Simulation summary

At the DFT-r2SCAN level, the (100) face of tetragonal Sc3S4 [I4/mmm, no. 139] shows an adsorption energy of whole NH3 in r2SCAN of -1.05 eV.
According to DFT-r2SCAN, Ag3F8 [P21/c] (remark: the magnetic order is undecided) has a largest atomic moment of 0.54 μB, a magnetisation of 0.00 T and a lead of parallel spins over the best other order of -1 meV per magnetic atom.
According to r2SCAN+U, monoclinic V3Ti3Cr2Li4O16 [Cm, no. 8] (remark: the magnetic order is undecided) has a largest atomic moment of 2.50 μB, a magnetisation of 0.04 T and a lead of parallel spins over the best other order of -3 meV per magnetic atom.
According to r2SCAN+rVV10, rhombohedral PbSc2P [R-3m, no. 166] has a bulk modulus of 78 GPa.
According to DD-r2SCANH with spin-orbit coupling, orthorhombic BaKAsO4 [Pnma, no. 62] has an excess of the least direct gap over the band gap by DD-r2SCANH of 0.00 eV.
At the r2SCAN+U level, triclinic Fe4Mn5O12 [P-1, no. 2] shows an energy of formation of -1.90 eV per atom.
At the DFT-r2SCAN level, ScOsB2 [Pnma] shows a surface energy of the lowest termination of the easiest face of 2.31 J/m².
According to DFT-r2SCAN, a sulfur interstitial in orthorhombic Sc4As3Te [Cmmm, no. 65] has a binding energy of one added S atom of -1.28 eV, a volume that one added S atom takes up of 33.1 Å³ and a change of the cell's net moment with one S atom added of 0.00 μB.